Calculated properties

Crystal & System & Functional & Remark & Dissociation energy at 0 K [eV] \\
\hline
gas-phase dissociation WCp(NO)⁻ → W(NO)⁻ + Cp & - & ωB97M-V//ωB97X-D3(BJ) & not checked against measurements; a ground state's spin is unsure; spin-contaminated & 3.95 \\
the gas-phase dissociation FeI(CO)⁺ → FeI + CO⁺ & - & ωB97M-V//ωB97X-D3(BJ) & not checked against measurements; a ground state's spin is unsure & 7.90 \\
gas-phase dissociation Zn(OiPr)2⁻ → Zn(OiPr)⁻ + OiPr & - & ωB97M-V//ωB97X-D3(BJ) & not checked against measurements & 2.34 \\
gas-phase dissociation Zn(NEtMe)2⁺ → Zn(NEtMe) + NEtMe⁺ (rearranged) & - & ωB97M-V//ωB97X-D3(BJ) & not checked against measurements & 1.05 \\
breakup of the free negative ion TaF$_3$⁻ into TaF$_2$ and F⁻ fragments & - & ωB97M-V//ωB97X-D3(BJ) & not checked against measurements; a ground state's spin is unsure & 4.06 \\
gas-phase dissociation Zr(CH2SiMe3)Cl3⁺ (rearranged) → ZrCl3⁺ + CH2SiMe3 & - & ωB97M-V//ωB97X-D3(BJ) & not checked against measurements & 2.14 \\
the gas-phase dissociation SeO2F2⁺ → SeO2F⁺ (rearranged) + F & - & ωB97M-V//ωB97X-D3(BJ) & not checked against measurements & 1.38 \\
the gas-phase dissociation ZnMe(NHMe)⁺ → Zn(NHMe) + CH3⁺ & - & ωB97M-V//ωB97X-D3(BJ) & not checked against measurements & 5.17 \\
gas-phase dissociation MoCpH(CO)3⁺ → MoCpH(CO)2⁺ + CO & - & ωB97M-V//ωB97X-D3(BJ) & not checked against measurements; far from the other functionals & 1.67 \\
gas-phase fragmentation of the rearranged CFBr$_3$⁺ cation to F⁺ and neutral CBr$_3$ & - & ωB97M-V//ωB97X-D3(BJ) & not checked against measurements & 11.62 \\
gas-phase dissociation Ti(CH2SiMe3)Cl3⁻ → Ti(CH2SiMe3)Cl2 + Cl⁻ & - & ωB97M-V//ωB97X-D3(BJ) & not checked against measurements & 2.99 \\
gas-phase dissociation Te(vinyl)Cl⁺ → TeCl + C2H3⁺ & - & ωB97M-V//ωB97X-D3(BJ) & not checked against measurements & 2.82 \\
gas-phase dissociation TaCl4(OPh)⁺ → TaCl3(OPh) + Cl⁺ & - & ωB97M-V//ωB97X-D3(BJ) & not checked against measurements & 8.42 \\
the gas-phase dissociation NiCp2⁺ → NiCp + Cp⁺ & - & ωB97M-V//ωB97X-D3(BJ) & not checked against measurements; may be wrong, to judge by measurements; a structure keeps a stray imaginary mode & 5.11 \\
gas-phase dissociation RhCp(CO)(CNMe)⁻ → Rh(CO)(CNMe) + Cp⁻ & CNMe: methyl isocyanide & ωB97M-V//ωB97X-D3(BJ) & not checked against measurements & 1.66 \\
gas-phase release of a singly charged oxygen cation from SnOF$_2$⁺ to form SnF$_2$ & - & ωB97M-V//ωB97X-D3(BJ) & not checked against measurements & 4.89 \\
CClBr$_2$⁻ formation by gas-phase elimination of atomic I from CClBr$_2$I⁻ & - & ωB97M-V//ωB97X-D3(BJ) & not checked against measurements & 1.17 \\
gas-phase dissociation BMe3(OH2)⁺ → BMe3⁺ + H2O & - & ωB97M-V//ωB97X-D3(BJ) & not checked against measurements & 1.18 \\
the gas-phase dissociation GaCl(NH2)2⁻ → Ga(NH2)2 + Cl⁻ & - & ωB97M-V//ωB97X-D3(BJ) & not checked against measurements & 1.39 \\
gas-phase cleavage of the parent ion IrO$_2$Cl⁺ into the fragment ion IrOCl⁺ and atomic O & - & ωB97M-V//ωB97X-D3(BJ) & not checked against measurements; unsure, as CCSD(T) disagrees & 4.11 \\
CoCl(OH)⁻ formation by gas-phase elimination of atomic Cl from CoCl$_2$(OH)⁻ & - & ωB97M-V//ωB97X-D3(BJ) & not checked against measurements & 3.94 \\
the gas-phase dissociation InCl2(OSiMe3)⁻ → InCl(OSiMe3)⁻ + Cl & - & ωB97M-V//ωB97X-D3(BJ) & not checked against measurements & 2.81 \\
gas-phase dissociation GaCl2(OPh)⁻ → GaCl2 + OPh⁻ & - & ωB97M-V//ωB97X-D3(BJ) & not checked against measurements & 2.56 \\
gas-phase dissociation GaMe2(OSiH3)⁻ → GaMe(OSiH3)⁻ + CH3 & - & ωB97M-V//ωB97X-D3(BJ) & not checked against measurements & 1.70 \\